Simulation summary

crystal	space group	case	theory	remark	result
clean (111) surface of copper	-	reaction Hf(NMe2)4 → Hf(NMe2)3* + NMe2* (Hf(NMe2)4 = tetrakis(dimethylamido)hafnium) at a full inhibitor layer of pyrrole (bound by pyrrole → C4H4N* + ½ H2; 4.0 per nm²), 1.48 nm² periodic slab model	r²SCAN+rVV10	the inhibitors move aside, over an unknown barrier	d(Hf–N) of the reacting pair at the TS 3.25 Å; d(Hf–Cu) of the reacting pair at the TS 4.40 Å; d(N–Cu) of the reacting pair at the TS 1.98 Å
rock salt ZnO with Ca on 8.33% of the cation sites	-	stress-free, one quasi-random Zn44Ca4O48 cell	DFT-r2SCAN	the same calculation in HSE06 missed its lab check	calculated band gap (counting any defect levels) 1.79 eV
wurtzite GaN	P63mc	F on N's site next to a vacancy of Ga, net spin 1 μB at charge +2 and 2 μB at charge +1	DD-r²SCAN	the spin is unsure; may be a broken-symmetry spin state; such values missed their lab check	Franck–Condon energy E_FC in final charge state +2, from the ground-state geometry of initial charge state +1 0.66 eV; Huang–Rhys factor for lattice relaxation after the charge-state change +1 → +2, evaluated in charge state +2 17; effective vibrational quantum ħΩ at charge +2 along the generalized coordinate Q between charge states +2 and +1 34 meV; Franck–Condon energy E_FC in final charge state +1, from the ground-state geometry of initial charge state +2 0.54 eV; Huang–Rhys factor for lattice relaxation after the charge-state change +2 → +1, evaluated in charge state +1 14; effective vibrational quantum ħΩ at charge +1 along the generalized coordinate Q between charge states +2 and +1 33 meV
3C-SiC	F-43m	Fe replacing C (Fe_C), q = +1, S = 1/2, Fe displaced into an interstitial-vacancy-like configuration	DFT-r2SCAN	-	Fe displacement from the ideal lattice site 1.15 Å
NH(ads) + O(ads) → OH(ads) + N(ads) on Al-terminated Al3Ti(110)	-	-	harmonic transition-state theory on optB88-vdW//rev-vdW-DF2	the same calculation in rev-vdW-DF2 missed its lab check on barriers	base-10 logarithm of the per-site forward rate constant in s⁻¹ at 200 °C and unit coverages 0.8; base-10 logarithm of the per-site forward rate constant in s⁻¹ at 300 °C and unit coverages 3.1; base-10 logarithm of the per-site forward rate constant in s⁻¹ at 400 °C and unit coverages 4.7; lg(k_rev/s⁻¹) at 300 °C, site-normalised, unit coverages 13.1
isolated system of one neutral titanium atom and one neutral iron atom	-	zero of energy at infinitely separated atoms, lowest electronic state obtained	scalar-relativistic Hartree-Fock	not checked against measurements	energy relative to the separated atoms at R = 1.1 Å 36.80 eV; energy relative to the separated atoms at R = 1.2 Å 24.17 eV; energy relative to the separated atoms at R = 1.3 Å 16.90 eV; energy relative to the separated atoms at R = 1.4 Å 12.37 eV; energy relative to the separated atoms at R = 1.5 Å 9.489 eV
InGaZnO4 in the amorphous state	-	O atom (bonded to 3 In and 1 Zn; 3.11 Å from the defect) at an O vacancy holding two H (charge +2; as one H on metal and a hydroxyl; the missing O was bonded to 2 In and 1 Zn; nearest metals In at 2.0 Å, In at 2.3 Å, Zn at 2.7 Å, Ga at 3.4 Å and Ga at 3.6 Å)	DFT-r2SCAN	such values missed their lab check; a learned potential made the glass; the structure isn't a minimum in HSE06	C_Q(¹⁷O) -1.45 MHz; η_Q 0.16
Si0.5Ge0.5(100)-(2×1) with the dangling bond of each dimer atom saturated by one H	-	aniline adsorbed, 1.22 nm² periodic slab model	r²SCAN+rVV10	one random arrangement of the alloy	shortest carbon–hydrogen distance, from the molecule to the surface 2.64 Å